DFT results

## amorphous InGaZnO4 (cooled at 3 K/ps), Ga atom (bonded to 4 O at 1.84 to 1.87 Å), defect-free, quenched sample 1
LAK on r2SCAN geometries results
remark: such values missed their lab check; a learned potential made the glass
⁷¹Ga C_Q: 25.1 MHz